Ir deposition on an Ir(111) substrate by thermal ALD with sequential exposures to IrH(PF$_{3}$)$_{4}$ and then CH$_{3}$CH$_{2}$OH (doses: 10 Pa for 2 s then 100 Pa for 10 s, with 5 s purges) was studied in a mean-field microkinetic model on optB88-vdW//rev-vdW-DF2 (worse than guessing on published processes) (remark: this model missed its lab check; no growth of Ir, with solid C favoured; that may be false, as this functional puts deposition too far uphill), where its net Ir growth per cycle (100 °C) equals 0.00 atoms/nm², its net Ir growth per cycle (200 °C) equals 0.00 atoms/nm², its net Ir growth per cycle (300 °C) equals 0.00 atoms/nm² and its net Ir growth per cycle (400 °C) equals 0.0056 atoms/nm².